Relaxed structures from a DFT study of N on O's site in HfSiO4 (I41/amd)

They can include metastable forms and reference structures, such as a clean host or a free molecule. Learned potentials proposed many of the starting structures, and made any amorphous part.

A periodic cell (Hf30NO119Si30, charge -1), relaxed in HSE06:
180
Lattice="9.8718 3.2906 8.9562 3.2906 -9.8718 -8.9562 -3.2906 9.8718 -8.9562" pbc="T T T"
O -0.037 0.437 -16.784
Si 0.015 1.644 -15.668
O 1.208 -1.644 -15.258
N 1.222 1.644 -14.552
Hf 3.209 1.644 -14.169
O 3.309 -0.449 -13.763
O -0.038 3.755 -13.079
Hf 0.056 1.645 -12.767
Si 3.293 -1.651 -12.684
O 2.08 -4.937 -12.274
O 2.092 1.644 -12.207
O 4.524 1.643 -12.238
O 4.503 -1.654 -11.604
O 2.081 -1.646 -11.606
Si 3.293 -4.935 -11.198
Si 3.317 1.643 -11.168
Hf -0.004 4.923 -11.198
O 0.011 0.419 -10.764
O 6.587 0.428 -10.776
O 0.012 2.871 -10.763
O 6.584 2.857 -10.778
O 3.293 -6.148 -10.128
O 3.292 -3.727 -10.118
O 3.312 0.429 -10.092
O 3.312 2.857 -10.092
Hf 3.283 -8.228 -9.692
Hf 3.29 -1.65 -9.696
Si 0.009 1.645 -9.713
Si 6.582 1.643 -9.705
Hf 3.289 4.935 -9.699
O 1.215 -1.653 -9.281
O 5.371 -1.651 -9.283
O -1.213 4.943 -9.283
O 1.214 4.945 -9.28
O 5.361 4.938 -9.289
O 5.372 -4.937 -8.626
O 1.216 1.645 -8.621
O 5.374 1.639 -8.621
O 7.792 1.642 -8.626
O -1.214 8.225 -8.627
Hf 3.291 -4.954 -8.212
Si 6.583 -1.651 -8.207
Hf 3.293 1.643 -8.201
Si 0 4.942 -8.208
Si 6.573 4.936 -8.211
O 3.254 -7.02 -7.827
O 3.292 -2.862 -7.792
O 3.289 -0.438 -7.786
O 3.289 3.725 -7.784
O 3.294 6.149 -7.792
O 6.582 -2.862 -7.13
O 6.583 -0.437 -7.132
O 0.001 3.727 -7.134
O 6.561 3.719 -7.142
O -0.002 6.151 -7.129
O 6.56 6.153 -7.142
Hf 6.583 -4.952 -6.712
Si 3.29 -1.652 -6.714
Hf 0.002 1.646 -6.724
Hf 6.583 1.647 -6.719
Si 3.292 4.939 -6.713
Hf -0.002 8.24 -6.711
O 2.077 -4.934 -6.305
O 4.5 -4.94 -6.302
O 2.079 1.645 -6.296
O 4.502 1.64 -6.298
O 8.658 1.642 -6.305
O 2.081 8.218 -6.304
O 4.502 8.231 -6.303
O 8.607 4.935 -5.689
O 2.078 -1.647 -5.638
O 4.503 -1.645 -5.639
O 8.66 -1.649 -5.642
O 2.077 4.939 -5.639
O 4.499 4.938 -5.633
Si 3.288 -4.934 -5.225
Hf 6.581 -1.648 -5.226
Si 3.291 1.644 -5.22
Si 9.868 1.641 -5.224
Hf 0 4.937 -5.226
Hf 6.594 4.935 -5.221
Si 3.29 8.225 -5.225
O 6.6 -6.134 -4.808
O 6.579 -3.717 -4.803
O 0 0.434 -4.81
O 6.581 0.43 -4.809
O 0.001 2.857 -4.81
O 6.576 2.85 -4.812
O -0.003 7.006 -4.802
O 6.575 7.02 -4.811
O 3.296 -3.711 -4.157
O 9.876 0.418 -4.158
O 9.872 -3.723 -4.15
O 3.289 0.432 -4.145
O 9.833 2.824 -4.123
O 3.29 2.857 -4.146
O 3.29 7.014 -4.148
O 3.293 9.433 -4.146
Si 6.583 -4.932 -3.729
Hf 3.288 -1.648 -3.729
Hf 9.872 -1.645 -3.732
Si 0 1.646 -3.732
Si 6.578 1.642 -3.733
Hf 3.298 4.936 -3.73
Si 6.579 8.228 -3.732
O 1.208 -1.648 -3.318
O 5.369 -1.643 -3.315
O 7.792 -1.645 -3.316
O 1.214 4.937 -3.318
O 5.37 4.937 -3.307
O 7.797 4.936 -3.337
O 5.372 -4.937 -2.651
O 7.793 -4.93 -2.65
O 1.213 1.644 -2.657
O 5.365 1.645 -2.659
O 5.366 8.223 -2.655
O 7.784 1.632 -2.649
O 7.785 8.24 -2.649
Hf 9.871 -4.938 -2.238
Si 6.581 -1.645 -2.239
Hf 3.287 1.644 -2.233
Hf 9.868 1.657 -2.241
Si 6.602 4.937 -2.25
Hf 3.29 8.227 -2.238
O 3.288 -2.858 -1.826
O 9.869 -2.856 -1.825
O 3.289 -0.436 -1.822
O 9.872 -0.433 -1.827
O 3.29 3.725 -1.823
O 3.288 6.148 -1.824
O 6.583 -2.856 -1.162
O 6.577 -0.434 -1.162
O 6.593 3.726 -1.167
O 6.596 6.148 -1.166
O 6.574 10.305 -1.164
Si 3.289 -1.65 -0.746
Si 9.87 -1.642 -0.749
Hf 6.579 1.647 -0.747
Si 3.293 4.936 -0.745
Hf 6.583 8.228 -0.746
O 11.067 -4.935 -0.342
O 2.081 1.644 -0.329
O 4.501 1.646 -0.342
O 8.659 1.64 -0.328
O 4.503 8.221 -0.329
O 4.503 -1.656 0.327
O 8.657 -1.639 0.327
O 11.081 -1.643 0.328
O 4.509 4.944 0.324
O 8.669 4.936 0.33
Hf 6.578 -1.643 0.746
Si 3.296 1.644 0.749
Si 9.872 1.643 0.746
Hf 6.588 4.935 0.739
Hf 6.58 11.532 0.744
O 6.578 0.435 1.158
O 6.582 2.857 1.156
O 6.584 7.015 1.159
O 6.579 9.439 1.161
O 3.323 0.419 1.803
O 9.872 0.432 1.824
O 3.323 2.87 1.802
O 9.875 2.856 1.822
Hf 9.872 -1.648 2.237
Si 6.574 1.647 2.241
Si 6.581 8.227 2.236
O 5.375 4.944 2.649
O 7.796 4.936 2.652
O 5.379 1.646 3.323
O 7.801 1.646 3.304
O 7.793 8.221 3.313
Hf 9.867 1.645 3.731
Si 6.583 4.938 3.729
O 9.871 -0.432 4.147
O 6.585 3.729 4.808
Hf 6.563 1.645 5.209
O 8.655 1.642 5.633
O 8.658 4.938 6.298
Si 9.864 1.642 6.711
O 9.869 2.855 7.783

A periodic cell (Hf30NO119Si30, charge +1), relaxed in HSE06:
180
Lattice="9.8718 3.2906 8.9562 3.2906 -9.8718 -8.9562 -3.2906 9.8718 -8.9562" pbc="T T T"
O -0.001 0.44 -16.742
Si 0 1.654 -15.667
O 1.215 -1.638 -15.256
O 1.21 1.663 -14.588
Hf 3.297 1.642 -14.174
O 3.259 -0.433 -13.764
O -0.059 3.74 -13.084
Si 3.243 -1.645 -12.699
Hf -0.009 1.646 -12.687
O 2.081 -4.928 -12.264
O 4.511 1.614 -12.273
O 2.079 1.656 -12.273
O 2.052 -1.652 -11.611
O 4.461 -1.616 -11.624
Si 3.294 -4.934 -11.192
Si 3.294 1.639 -11.199
Hf 0.011 4.938 -11.211
O 6.533 0.425 -10.76
O -0.008 0.454 -10.791
O -0.028 2.878 -10.781
O 6.589 2.851 -10.779
O 3.297 -6.144 -10.113
O 3.309 -3.715 -10.122
O 3.282 0.43 -10.117
O 3.298 2.855 -10.128
Hf 3.295 -8.225 -9.701
Hf 3.248 -1.642 -9.686
Si 6.57 1.642 -9.694
Si -0.012 1.659 -9.706
Hf 3.301 4.93 -9.701
O 5.358 -1.659 -9.264
O 1.195 -1.621 -9.304
O -1.189 4.946 -9.301
O 1.216 4.927 -9.308
O 5.376 4.94 -9.288
O 5.375 -4.949 -8.612
O 7.788 1.649 -8.623
O 1.202 1.661 -8.634
O 5.363 1.655 -8.615
O -1.211 8.213 -8.618
Hf 3.301 -4.941 -8.214
Si 6.614 -1.652 -8.229
Hf 3.285 1.642 -8.214
Si 0.027 4.942 -8.211
Si 6.591 4.931 -8.213
O 3.295 -7.014 -7.796
O 3.271 -2.861 -7.796
O 3.285 -0.44 -7.8
O 3.298 3.715 -7.809
O 3.258 6.134 -7.796
O 6.626 -2.862 -7.152
O 6.622 -0.439 -7.156
O -0.009 3.729 -7.141
O 6.585 3.724 -7.131
O 6.607 6.145 -7.141
O 0.02 6.151 -7.135
Hf 6.585 -4.94 -6.71
Si 3.294 -1.648 -6.72
Hf 6.577 1.648 -6.721
Hf 0 1.66 -6.721
Si 3.287 4.917 -6.723
Hf 0.008 8.23 -6.707
O 4.535 8.088 -6.374
O 2.082 -4.963 -6.331
O 4.502 -4.932 -6.28
O 2.077 1.64 -6.309
O 4.498 1.625 -6.304
O 8.66 1.652 -6.307
O 2.112 8.292 -6.239
O 4.511 -1.665 -5.65
O 2.074 4.886 -5.65
O 2.087 -1.629 -5.642
O 8.664 -1.649 -5.621
O 4.501 4.918 -5.649
O 8.658 4.946 -5.633
Si 3.268 -4.938 -5.23
Hf 6.584 -1.645 -5.227
Si 3.287 1.622 -5.229
Si 9.869 1.65 -5.228
Hf 0.01 4.933 -5.216
Hf 6.575 4.943 -5.226
Si 3.375 8.099 -5.248
O 6.592 -6.152 -4.803
O 6.578 -3.726 -4.814
O 6.571 0.434 -4.818
O 0.017 0.45 -4.811
O -0.003 2.864 -4.809
O 6.57 2.864 -4.812
O -0.004 7.014 -4.811
O 6.502 7.045 -4.826
O 9.864 0.439 -4.154
O 9.862 2.863 -4.151
O 3.216 6.916 -4.165
O 3.225 -3.737 -4.134
O 9.874 -3.726 -4.147
O 3.285 0.415 -4.147
O 3.29 2.827 -4.146
N 3.77 9.315 -4.052
Si 6.464 8.332 -3.872
Si 6.577 -4.935 -3.733
Hf 3.287 -1.646 -3.729
Hf 9.874 -1.641 -3.724
Si 6.567 1.648 -3.74
Si 0.004 1.655 -3.728
Hf 3.285 4.881 -3.732
O 1.221 -1.663 -3.302
O 5.364 -1.658 -3.321
O 7.788 -1.645 -3.318
O 1.212 4.924 -3.315
O 5.36 4.953 -3.314
O 7.779 4.969 -3.312
O 4.904 8.703 -3.271
O 5.346 -4.935 -2.668
O 5.361 1.645 -2.656
O 7.778 1.649 -2.664
O 7.781 -4.931 -2.65
O 1.213 1.648 -2.649
O 7.433 8.258 -2.601
Hf 9.847 1.659 -2.252
Hf 9.875 -4.934 -2.241
Si 6.576 -1.647 -2.243
Hf 3.289 1.626 -2.232
Si 6.568 4.966 -2.231
Hf 3.14 8.181 -2.193
O 3.285 -2.873 -1.814
O 9.879 -2.854 -1.84
O 3.298 -0.45 -1.816
O 9.87 -0.421 -1.839
O 3.292 3.705 -1.815
O 3.29 6.129 -1.811
O 6.575 -2.859 -1.163
O 6.573 -0.434 -1.167
O 6.579 3.747 -1.156
O 6.519 6.187 -1.155
O 6.538 10.297 -1.136
Si 9.879 -1.638 -0.775
Hf 6.573 1.647 -0.753
Si 3.294 -1.657 -0.734
Si 3.293 4.913 -0.736
Hf 6.636 8.239 -0.61
O 8.646 1.686 -0.352
O 4.514 8.215 -0.412
O 11.088 -4.942 -0.339
O 2.082 1.641 -0.321
O 4.504 1.63 -0.328
O 8.666 -1.644 0.293
O 11.093 -1.639 0.3
O 4.503 4.919 0.34
O 8.645 4.95 0.324
O 4.505 -1.652 0.351
Hf 6.591 -1.652 0.731
Si 9.854 1.672 0.725
Si 3.296 1.639 0.753
Hf 6.573 4.913 0.759
Hf 6.575 11.539 0.756
O 6.622 0.42 1.159
O 6.548 2.842 1.174
O 6.601 7.017 1.196
O 6.597 9.436 1.2
O 3.294 0.429 1.832
O 9.854 0.449 1.77
O 3.318 2.847 1.838
O 9.877 2.878 1.81
Hf 9.893 -1.637 2.16
Si 6.599 1.622 2.247
Si 6.592 8.224 2.282
O 5.373 4.93 2.66
O 7.794 4.925 2.655
O 7.821 1.69 3.305
O 7.806 8.228 3.34
O 5.412 1.536 3.361
Hf 9.885 1.69 3.704
Si 6.586 4.932 3.736
O 9.973 -0.384 4.012
O 6.583 3.722 4.816
Hf 6.618 1.656 5.255
O 8.683 1.667 5.643
O 8.663 4.936 6.302
Si 9.883 1.638 6.732
O 9.891 2.852 7.807

A periodic cell (Hf30NO119Si30, charge +4, net moment 1 μB), relaxed in HSE06:
180
Lattice="9.8718 3.2906 8.9562 3.2906 -9.8718 -8.9562 -3.2906 9.8718 -8.9562" pbc="T T T"
O -0.01 0.44 -16.764
Si 0.001 1.648 -15.682
O 1.182 -1.644 -15.254
O 1.214 1.65 -14.607
Hf 3.28 1.629 -14.2
O 3.251 -0.431 -13.765
O -0.01 3.72 -13.11
Si 3.309 -1.637 -12.685
Hf 0.02 1.643 -12.689
O 2.071 -4.907 -12.259
O 2.093 1.64 -12.286
O 4.523 1.618 -12.285
O 2.106 -1.671 -11.594
O 4.561 -1.595 -11.648
Si 3.289 -4.933 -11.191
Si 3.303 1.598 -11.216
Hf 0.004 4.936 -11.211
O 0.019 0.44 -10.771
O 0.015 2.872 -10.781
O 6.553 2.858 -10.796
O 3.284 -6.141 -10.109
O 3.321 -3.723 -10.109
O 3.282 0.408 -10.119
O 3.308 2.816 -10.134
Hf 3.296 4.84 -9.852
Si 6.571 1.585 -9.773
Hf 3.294 -8.225 -9.7
Hf 3.257 -1.656 -9.688
Si 0.017 1.659 -9.704
O 1.203 -1.683 -9.261
O 5.367 -1.667 -9.27
O -1.181 4.955 -9.297
O 1.264 5.003 -9.294
O 5.329 4.981 -9.289
O 5.36 1.579 -8.688
O 7.771 1.589 -8.679
O 5.389 -4.972 -8.614
O 1.236 1.682 -8.632
O -1.249 8.212 -8.625
Hf 3.34 -4.937 -8.233
Si 6.569 -1.659 -8.167
Hf 3.3 1.621 -8.217
Si 6.556 4.91 -8.224
Si 0.038 4.972 -8.222
O 3.311 3.939 -7.871
O 3.266 -7.003 -7.793
O 3.288 -2.861 -7.795
O 3.281 -0.43 -7.79
O 6.566 3.701 -7.152
O 6.572 -2.873 -7.114
O 6.556 -0.443 -7.112
O 0.029 3.764 -7.14
O 6.544 6.126 -7.136
O 0.055 6.181 -7.136
O 3.472 6.534 -7.036
Hf 6.602 -4.952 -6.717
Si 3.289 -1.652 -6.716
Hf 6.58 1.623 -6.739
Hf 0.015 1.703 -6.742
Hf -0.082 8.248 -6.712
Si 3.351 4.893 -6.603
O 4.504 -4.955 -6.316
O 2.071 -4.886 -6.277
O 2.098 1.697 -6.324
O 4.498 1.686 -6.331
O 8.641 1.652 -6.316
O 2.062 8.411 -6.315
O 4.581 8.462 -5.873
Si 3.147 7.466 -5.675
O 2.067 -1.663 -5.645
O 4.493 -1.653 -5.635
O 8.656 -1.623 -5.626
O 2.1 4.925 -5.593
O 8.662 4.932 -5.647
O 4.541 4.782 -5.54
Si 3.318 -4.941 -5.223
Hf 6.575 -1.658 -5.218
Si 3.298 1.635 -5.233
Si 9.841 1.657 -5.22
Hf 6.627 4.868 -5.2
Hf -0.019 4.954 -5.216
O 6.611 7.031 -4.851
O 6.611 -6.171 -4.836
O 6.578 -3.739 -4.826
O 6.57 0.416 -4.8
O 0.028 0.504 -4.82
O 6.604 2.837 -4.809
O 0.001 2.9 -4.811
O 0.053 7.03 -4.816
N 4.726 9.292 -4.821
O 3.29 0.412 -4.174
O 3.231 7.003 -4.172
O 3.298 -3.733 -4.149
O 9.893 -3.675 -4.13
O 9.85 0.454 -4.133
O 3.283 2.821 -4.123
O 9.861 2.866 -4.142
Si 6.592 -4.956 -3.778
Hf 3.285 -1.66 -3.743
Hf 9.864 -1.608 -3.719
Si 6.586 1.628 -3.729
Si 0.006 1.707 -3.721
Hf 3.296 4.835 -3.655
Si 6.521 8.049 -3.626
O 1.17 -1.695 -3.362
O 5.352 -1.708 -3.304
O 7.782 -1.692 -3.304
O 1.216 4.927 -3.302
O 5.387 4.981 -3.281
O 7.804 4.954 -3.316
O 5.379 -4.971 -2.693
O 7.797 -4.95 -2.686
O 5.372 1.657 -2.656
O 7.772 8.269 -2.682
O 1.212 1.664 -2.648
O 7.791 1.655 -2.639
O 5.306 8.064 -2.596
Si 6.567 -1.699 -2.25
Hf 9.888 -4.883 -2.223
Hf 3.29 1.603 -2.237
Hf 9.873 1.66 -2.229
Si 6.608 4.965 -2.22
Hf 3.256 8.124 -2.095
O 3.316 10.275 -1.985
O 3.251 -2.871 -1.839
O 9.822 -2.839 -1.796
O 3.241 -0.457 -1.848
O 9.817 -0.418 -1.797
O 3.321 3.686 -1.803
O 3.276 6.096 -1.802
O 6.552 -0.433 -1.21
O 6.603 3.752 -1.151
O 6.534 10.288 -1.198
O 6.572 -2.867 -1.083
O 6.635 6.175 -1.14
Si 3.224 -1.662 -0.769
Hf 6.587 1.717 -0.777
Si 9.811 -1.628 -0.731
Si 3.315 4.886 -0.717
Hf 6.597 8.242 -0.679
O 11.059 -4.938 -0.342
O 2.083 1.642 -0.332
O 4.516 1.597 -0.338
O 8.653 1.646 -0.3
O 4.483 8.223 -0.297
O 11.062 -1.655 0.324
O 4.462 -1.638 0.29
O 4.528 4.938 0.34
O 8.685 4.95 0.341
O 8.621 -1.631 0.414
Hf 6.461 -1.465 0.58
Si 3.301 1.635 0.736
Hf 6.543 11.53 0.732
Si 9.865 1.625 0.778
Hf 6.606 4.967 0.76
O 6.633 0.465 1.153
O 6.54 2.886 1.157
O 6.592 7.044 1.18
O 6.577 9.453 1.16
O 3.288 0.426 1.818
O 3.334 2.841 1.817
O 9.902 2.873 1.825
O 9.856 0.422 1.902
Hf 10.009 -1.715 2.138
Si 6.586 1.689 2.23
Si 6.578 8.257 2.259
O 5.387 4.977 2.66
O 7.813 4.972 2.659
O 7.806 1.767 3.299
O 7.797 8.271 3.324
O 5.416 1.577 3.352
Hf 9.893 1.819 3.728
Si 6.598 5.017 3.724
O 9.386 -0.45 4.287
O 6.579 3.8 4.814
Hf 6.582 1.838 5.201
O 8.64 1.732 5.617
O 8.658 4.96 6.299
Si 9.849 1.647 6.705
O 9.877 2.854 7.783

A periodic cell (Hf30NO119Si30, charge +5), relaxed in HSE06:
180
Lattice="9.8718 3.2906 8.9562 3.2906 -9.8718 -8.9562 -3.2906 9.8718 -8.9562" pbc="T T T"
O 0.009 0.434 -16.752
Si 0 1.642 -15.651
O 1.192 -1.667 -15.269
O 1.217 1.646 -14.597
Hf 3.287 1.656 -14.193
O 3.299 -0.42 -13.762
O -0.011 3.732 -13.107
Si 3.299 -1.621 -12.677
Hf 0.009 1.663 -12.694
O 2.069 -4.92 -12.255
O 2.094 1.644 -12.3
O 4.536 1.657 -12.31
O 2.096 -1.64 -11.593
O 4.514 -1.648 -11.604
Si 3.312 1.647 -11.253
Si 3.287 -4.969 -11.192
Hf -0.015 4.939 -11.218
O 6.592 2.898 -10.96
O 6.604 0.437 -10.804
O 0.057 0.46 -10.779
O 0.054 2.883 -10.774
O 3.246 -6.222 -10.158
O 3.337 0.439 -10.163
O 3.302 2.861 -10.168
O 3.311 -3.762 -10.105
Si 6.636 1.712 -9.796
Hf 3.298 -1.67 -9.707
Si 0.055 1.669 -9.72
Hf 3.194 4.935 -9.674
Hf 3.399 -8.21 -9.594
O 5.389 -1.651 -9.286
O 1.233 -1.592 -9.26
O -1.284 4.909 -9.292
O 5.354 4.931 -9.266
O 1.154 4.96 -9.29
O 5.426 1.725 -8.703
O 7.83 1.701 -8.697
O 5.355 -4.959 -8.62
O 1.226 1.663 -8.556
O -1.23 8.241 -8.619
Hf 3.404 1.634 -8.38
Hf 3.284 -4.913 -8.195
Si 6.605 -1.646 -8.21
Si 6.627 4.918 -8.224
Si -0.065 4.975 -8.226
O 3.3 -7.028 -7.792
O 3.292 -2.831 -7.801
O 3.27 -0.387 -7.799
O 3.209 3.661 -7.8
O 3.268 6.093 -7.792
O 6.581 -0.404 -7.167
O -0.068 3.748 -7.161
O 6.616 3.704 -7.161
O 6.622 6.126 -7.159
O 6.63 -2.844 -7.116
O -0.038 6.164 -7.13
Hf -0.144 1.725 -6.888
Hf 6.544 -4.94 -6.715
Si 3.297 -1.614 -6.728
Hf 6.603 1.643 -6.737
Si 3.275 4.878 -6.715
Hf 0.002 8.242 -6.709
O 4.329 1.635 -6.399
O 2.066 -4.935 -6.314
O 4.481 -4.919 -6.309
O 8.659 1.616 -6.325
O 2.077 8.186 -6.304
O 4.507 8.174 -6.304
O 4.5 4.879 -5.653
O 2.086 -1.6 -5.641
O 4.505 -1.635 -5.648
O 8.638 -1.469 -5.561
O 2.064 4.87 -5.634
O 8.655 4.928 -5.635
O 1.738 1.452 -5.545
Si 3.271 -4.934 -5.232
Hf 6.559 -1.634 -5.208
Si 9.865 1.672 -5.22
Hf 6.581 4.921 -5.228
Hf -0.004 5.022 -5.213
Si 3.29 8.144 -5.242
Si 3.383 1.575 -5.124
O 6.514 -6.148 -4.81
O 6.591 -3.719 -4.814
O 6.538 0.45 -4.827
O 6.568 2.847 -4.828
O -0.119 2.904 -4.841
O 0.017 7.04 -4.798
O 6.567 6.984 -4.843
O 3.268 -3.723 -4.154
O 9.819 -3.724 -4.22
Si 0.835 1.837 -4.185
O 9.863 2.889 -4.158
O 3.287 9.363 -4.155
O 3.504 0.394 -4.058
O 9.879 0.49 -4.111
O 3.331 2.827 -4.113
O 3.283 6.965 -4.141
Si 6.527 -4.934 -3.752
Si 6.564 8.182 -3.774
Hf 3.296 11.316 -3.771
Hf 3.325 -1.677 -3.711
Hf 9.864 -1.534 -3.686
Si 6.615 1.647 -3.734
Hf 3.305 4.922 -3.719
O 1.209 -1.58 -3.367
O 5.378 -1.685 -3.302
O 7.797 -1.649 -3.287
O 1.206 4.878 -3.321
O 5.376 4.969 -3.305
O 7.803 4.977 -3.293
O 7.764 -4.979 -2.687
O 7.827 1.639 -2.658
O 1.289 1.688 -2.692
O 5.357 8.235 -2.692
O 7.769 8.226 -2.693
O 5.349 -4.906 -2.643
O 5.432 1.658 -2.622
Si 6.585 -1.672 -2.221
Hf 3.42 1.622 -2.164
Hf 9.899 1.691 -2.226
Si 6.587 4.979 -2.23
Hf 3.269 8.173 -2.217
Hf 9.656 -4.81 -2.115
O 3.25 -2.864 -1.819
O 9.866 -2.818 -1.822
O 3.29 -0.443 -1.795
O 9.874 -0.394 -1.803
O 3.301 3.703 -1.813
O 3.271 6.125 -1.822
O 6.581 3.726 -1.182
O 6.63 10.362 -1.171
O 6.597 -2.889 -1.147
O 6.579 -0.461 -1.141
O 6.567 6.165 -1.081
Hf 6.564 8.307 -0.885
Hf 6.641 1.591 -0.755
Si 3.282 -1.658 -0.731
Si 9.871 -1.599 -0.73
Si 3.267 4.916 -0.746
O 11.082 -4.937 -0.429
O 2.13 1.634 -0.312
O 4.554 1.638 -0.307
O 8.689 1.699 -0.31
O 4.535 8.183 -0.334
O 4.494 -1.672 0.342
O 8.66 -1.65 0.335
O 11.088 -1.641 0.326
O 4.49 4.93 0.323
O 8.659 4.952 0.279
Hf 6.514 4.776 0.647
Hf 6.57 -1.676 0.76
Si 3.344 1.642 0.771
Si 9.897 1.695 0.773
Hf 6.592 11.517 0.755
O 6.618 2.811 1.126
O 6.561 9.304 1.082
O 6.613 0.404 1.19
O 3.328 0.434 1.839
O 9.887 0.445 1.819
O 3.312 2.857 1.83
O 9.875 2.89 1.908
O 6.539 6.749 1.855
Hf 9.87 -1.687 2.2
Si 6.611 1.63 2.242
Si 6.559 8.328 2.344
O 5.323 4.768 2.672
O 7.798 4.827 2.668
Si 6.522 5.668 3.212
O 5.42 1.688 3.345
O 7.811 1.658 3.346
O 7.788 8.372 3.382
Hf 9.909 1.492 3.705
O 9.87 -0.478 4.108
O 9.575 3.746 4.488
N 8.395 3.872 5.052
O 8.676 1.563 5.634
O 8.409 4.691 5.931
Si 9.9 1.687 6.699
O 9.851 2.947 7.714

A periodic cell (Hf30NO119Si30, charge +4, net moment 1 μB), relaxed in HSE06:
180
Lattice="9.8718 3.2906 8.9562 3.2906 -9.8718 -8.9562 -3.2906 9.8718 -8.9562" pbc="T T T"
O 0.003 0.43 -16.767
Si 0 1.642 -15.672
O 1.189 -1.665 -15.272
O 1.216 1.645 -14.609
Hf 3.293 1.654 -14.2
O 3.3 -0.422 -13.765
O 0.001 3.732 -13.108
Si 3.3 -1.626 -12.682
Hf 0.017 1.662 -12.703
O 2.069 -4.902 -12.259
O 2.102 1.642 -12.307
O 4.544 1.656 -12.313
O 4.514 -1.651 -11.607
O 2.095 -1.642 -11.598
Si 3.322 1.644 -11.257
Si 3.288 -4.965 -11.199
Hf 0.004 4.937 -11.219
O 6.581 2.879 -10.928
O 6.602 0.43 -10.797
O 0.069 0.458 -10.782
O 0.07 2.879 -10.777
O 3.247 -6.215 -10.165
O 3.337 0.436 -10.166
O 3.309 2.856 -10.17
O 3.313 -3.761 -10.107
Si 6.628 1.696 -9.779
Hf 3.355 -8.232 -9.658
Hf 3.298 -1.673 -9.708
Si 0.065 1.666 -9.718
Hf 3.225 4.933 -9.686
O 5.39 -1.653 -9.288
O 1.229 -1.602 -9.267
O -1.269 4.902 -9.294
O 5.362 4.933 -9.274
O 1.172 4.956 -9.295
O 5.42 1.706 -8.681
O 7.824 1.684 -8.682
O 5.359 -4.951 -8.624
O -1.22 8.229 -8.617
O 1.231 1.659 -8.55
Hf 3.393 1.632 -8.375
Hf 3.287 -4.928 -8.204
Si 6.605 -1.647 -8.212
Si 6.609 4.923 -8.212
Si -0.048 4.965 -8.229
O 3.299 -7.032 -7.815
O 3.29 -2.838 -7.8
O 3.266 -0.398 -7.809
O 3.222 3.667 -7.807
O 3.277 6.098 -7.793
O 6.576 -0.408 -7.164
O -0.056 3.738 -7.165
O 6.599 3.704 -7.152
O 6.63 -2.844 -7.117
O 6.603 6.131 -7.147
O -0.026 6.156 -7.134
Hf -0.153 1.708 -6.863
Hf 6.549 -4.943 -6.719
Si 3.293 -1.619 -6.729
Hf 6.593 1.641 -6.729
Si 3.28 4.882 -6.718
Hf 0.002 8.235 -6.711
O 4.279 1.63 -6.392
O 2.073 -4.944 -6.316
O 4.487 -4.924 -6.313
O 8.652 1.618 -6.323
O 2.08 8.193 -6.303
O 4.509 8.188 -6.301
O 4.504 -1.636 -5.651
O 4.502 4.889 -5.652
O 2.084 -1.598 -5.641
O 8.633 -1.447 -5.564
O 2.069 4.869 -5.638
O 8.658 4.931 -5.647
O 1.689 1.457 -5.505
Si 3.28 -4.935 -5.235
Hf 6.559 -1.636 -5.209
Si 9.862 1.672 -5.224
Hf 6.583 4.928 -5.227
Hf -0.003 5.004 -5.217
Si 3.292 8.165 -5.237
Si 3.329 1.586 -5.112
O 6.522 -6.151 -4.816
O 6.6 -3.72 -4.817
O 6.526 0.453 -4.828
O 6.562 2.849 -4.825
O -0.159 2.913 -4.845
O 0.018 7.037 -4.806
O 6.574 6.991 -4.838
O 3.28 -3.725 -4.157
O 9.817 -3.689 -4.241
Si 0.676 1.75 -4.166
O 9.862 2.891 -4.163
O 3.287 9.384 -4.153
O 3.486 0.396 -4.056
O 9.878 0.493 -4.111
O 3.371 2.836 -4.104
O 3.287 6.978 -4.143
Si 6.561 -4.938 -3.753
Si 6.576 8.194 -3.774
Hf 3.322 -1.671 -3.714
Hf 9.868 -1.538 -3.689
Si 6.602 1.648 -3.732
Hf 3.304 4.92 -3.722
O 1.222 -1.584 -3.358
O 5.38 -1.684 -3.304
O 7.797 -1.641 -3.29
O 1.208 4.889 -3.326
O 5.382 4.975 -3.306
O 7.81 4.977 -3.296
O 7.804 -4.985 -2.702
O 7.82 1.639 -2.662
O 1.271 1.675 -2.708
O 5.368 8.236 -2.691
O 7.782 8.225 -2.692
O 5.375 -4.91 -2.646
O 5.424 1.65 -2.616
Si 6.587 -1.67 -2.223
Hf 3.396 1.626 -2.177
Hf 9.895 1.689 -2.229
Si 6.593 4.977 -2.233
Hf 3.274 8.183 -2.225
Hf 9.73 -4.818 -2.131
O 3.262 -2.868 -1.82
O 9.868 -2.815 -1.823
O 3.296 -0.446 -1.795
O 9.871 -0.393 -1.803
O 3.298 3.708 -1.813
O 3.278 6.13 -1.825
O 6.603 -2.888 -1.151
O 6.585 3.724 -1.188
O 6.646 10.342 -1.167
O 6.578 -0.462 -1.141
O 6.575 6.162 -1.083
Hf 6.573 8.301 -0.881
Hf 6.627 1.592 -0.757
Si 3.289 -1.662 -0.732
Si 9.87 -1.6 -0.731
Si 3.273 4.922 -0.748
O 11.081 -4.928 -0.389
O 2.105 1.628 -0.329
O 4.536 1.639 -0.313
O 8.684 1.694 -0.315
O 4.538 8.183 -0.333
O 4.5 -1.675 0.342
O 8.66 -1.646 0.336
O 11.088 -1.639 0.327
O 4.495 4.932 0.322
O 8.666 4.947 0.268
Hf 6.528 4.779 0.648
Hf 6.594 11.519 0.743
Hf 6.574 -1.675 0.762
Si 3.317 1.639 0.758
Si 9.893 1.687 0.768
O 6.609 2.807 1.118
O 6.564 9.305 1.08
O 6.603 0.406 1.188
O 3.319 0.431 1.831
O 9.883 0.448 1.821
O 3.299 2.854 1.82
O 9.876 2.887 1.892
O 6.518 6.758 1.853
Hf 9.874 -1.674 2.207
Si 6.605 1.632 2.241
Si 6.555 8.333 2.344
O 7.773 4.833 2.595
O 5.319 4.766 2.676
Si 6.523 5.664 3.21
O 5.42 1.7 3.345
O 7.811 1.655 3.337
O 7.788 8.382 3.375
Hf 9.898 1.525 3.721
O 9.892 -0.472 4.102
O 9.496 3.726 4.435
N 8.243 3.907 5.071
Hf 6.619 1.487 5.197
O 8.694 1.47 5.632
O 8.432 4.715 6.068
Si 9.901 1.662 6.694
O 9.86 2.897 7.74
